r²SCAN predicts that Li4OBr2 (space group I4/mmm) (+2% biaxial strain in the (110) plane, other dimensions held) has an average in-plane stress (σ<sub>xx</sub> + σ<sub>yy</sub>)/2 (tensile > 0) of 1.505 GPa.
GGA-PBEsol gives triclinic Hg<sub>2</sub>Cu<sub>4</sub>SiGeS<sub>4</sub>Se<sub>4</sub> (space group P1, no. 1) (-2.4% biaxial strain in the (010) plane, other dimensions held) an average in-plane stress (σ<sub>xx</sub> + σ<sub>yy</sub>)/2 (tensile > 0) of -4.559 GPa.
HSE gives trigonal HgAsSb (space group P3m1, no. 156) (-1% biaxial strain in the (0001) plane) an average in-plane stress (σ<sub>xx</sub> + σ<sub>yy</sub>)/2 (tensile > 0) of -0.927 GPa.
optPBE-vdW predicts that orthorhombic Sn<sub>2</sub>CoCu<sub>4</sub>Ag (space group Pmm2, no. 25) (+2% biaxial strain in the (010) plane) has an average in-plane stress (σ<sub>xx</sub> + σ<sub>yy</sub>)/2 (tensile > 0) of 2.872 GPa.
GGA-PBEsol predicts that CdSe (space group P42/mnm) (+4.5% biaxial strain in the (100) plane, other dimensions held) has an average in-plane stress (σ<sub>xx</sub> + σ<sub>yy</sub>)/2 (tensile > 0) of 4.160 GPa.
r²SCAN gives cubic GaNiPtRh (space group F-43m, no. 216) (+0.75% biaxial strain in the (110) plane) an average in-plane stress (σ<sub>xx</sub> + σ<sub>yy</sub>)/2 (tensile > 0) of 1.739 GPa.
MS-B86bl gives tetragonal AlCo<sub>2</sub>Ta<sub>2</sub> (space group P4/mbm, no. 127) (+1.5% biaxial strain in the (001) plane) an average in-plane stress (σ<sub>xx</sub> + σ<sub>yy</sub>)/2 (tensile > 0) of 3.607 GPa.
r²SCAN gives Co2FeAl (space group Fm-3m) (+2.4% biaxial strain in the (110) plane, other dimensions held) an average in-plane stress (σ<sub>xx</sub> + σ<sub>yy</sub>)/2 (tensile > 0) of 10.39 GPa.
GGA-PBEsol gives tetragonal BiZnPd<sub>5</sub> (space group P4/mmm, no. 123) (+2% biaxial strain in the (001) plane) an average in-plane stress (σ<sub>xx</sub> + σ<sub>yy</sub>)/2 (tensile > 0) of 1.942 GPa.
r²SCAN gives rhombohedral RuKO<sub>3</sub> (space group R-3, no. 148) (+4.5% biaxial strain in the (0001) plane, other dimensions held) an average in-plane stress (σ<sub>xx</sub> + σ<sub>yy</sub>)/2 (tensile > 0) of 12.19 GPa.
GGA-PBEsol gives BaSbH (space group P1) (-1.5% biaxial strain in the (010) plane) an average in-plane stress (σ<sub>xx</sub> + σ<sub>yy</sub>)/2 (tensile > 0) of -0.769 GPa.
GGA-PBEsol gives half-Heusler NiYSb (-0.8% biaxial strain in the (001) plane) (remark: doubtful) an average in-plane stress (σ<sub>xx</sub> + σ<sub>yy</sub>)/2 (tensile > 0) of -2.011 GPa.
r²SCAN predicts that trigonal NbTaSrBa<sub>3</sub>O<sub>9</sub> (space group P3m1, no. 156) (+3% biaxial strain in the (0001) plane) has an average in-plane stress (σ<sub>xx</sub> + σ<sub>yy</sub>)/2 (tensile > 0) of 5.469 GPa.
GGA-PBEsol predicts that tetragonal Mn<sub>2</sub>LaBaS<sub>5</sub> (space group P4/mmm, no. 123) (-1.5% biaxial strain in the (001) plane) has an average in-plane stress (σ<sub>xx</sub> + σ<sub>yy</sub>)/2 (tensile > 0) of -2.474 GPa.
GGA-PBEsol gives orthorhombic SnNb<sub>3</sub>C (space group Cmcm, no. 63) (+1% biaxial strain in the (100) plane) an average in-plane stress (σ<sub>xx</sub> + σ<sub>yy</sub>)/2 (tensile > 0) of 1.798 GPa.
GGA-PBEsol gives orthorhombic Sn<sub>3</sub>MgPbSe<sub>2</sub>Te<sub>3</sub> (space group Amm2, no. 38) (-0.5% biaxial strain in the (001) plane) an average in-plane stress (σ<sub>xx</sub> + σ<sub>yy</sub>)/2 (tensile > 0) of -0.717 GPa.
GGA-PBEsol gives monoclinic HfBaAsPO<sub>8</sub> (space group Cm, no. 8) (+2.4% biaxial strain in the (100) plane) an average in-plane stress (σ<sub>xx</sub> + σ<sub>yy</sub>)/2 (tensile > 0) of 3.403 GPa.
PET-OMat-S+D3(BJ) (machine-learned potential) predicts that rhombohedral NaCl (space group R3m, no. 160) (+3% biaxial strain in the (11-20) plane) has an average in-plane stress (σ<sub>xx</sub> + σ<sub>yy</sub>)/2 (tensile > 0) of 0.401 GPa.
GGA-PBEsol predicts that trigonal In<sub>6</sub>N<sub>4</sub>PAs (space group P3m1, no. 156) (-2% biaxial strain in the (0001) plane) has an average in-plane stress (σ<sub>xx</sub> + σ<sub>yy</sub>)/2 (tensile > 0) of -3.730 GPa.
OFR2 gives tetragonal Pt<sub>4</sub>CaSrSb<sub>4</sub> (space group P4mm, no. 99) (+4.5% biaxial strain in the (001) plane, other dimensions held) an average in-plane stress (σ<sub>xx</sub> + σ<sub>yy</sub>)/2 (tensile > 0) of 7.271 GPa.
HSE predicts that tetragonal Ag<sub>2</sub>Pd<sub>3</sub> (space group P4/mmm, no. 123) (+2% biaxial strain in the (001) plane) has an average in-plane stress (σ<sub>xx</sub> + σ<sub>yy</sub>)/2 (tensile > 0) of 2.094 GPa.
HSE gives Ba2ZnAl (space group Imm2) (-0.75% biaxial strain in the (100) plane) an average in-plane stress (σ<sub>xx</sub> + σ<sub>yy</sub>)/2 (tensile > 0) of -0.459 GPa.
r²SCAN predicts that monoclinic ScLu<sub>3</sub>Ge<sub>4</sub> (space group Cm, no. 8) (-2% biaxial strain in the (010) plane) has an average in-plane stress (σ<sub>xx</sub> + σ<sub>yy</sub>)/2 (tensile > 0) of -4.309 GPa.
GGA-PBEsol predicts that tetragonal Hf<sub>2</sub>GaRbO<sub>6</sub> (space group P4/mmm, no. 123) (+4.5% biaxial strain in the (110) plane, other dimensions held) has an average in-plane stress (σ<sub>xx</sub> + σ<sub>yy</sub>)/2 (tensile > 0) of 13.17 GPa.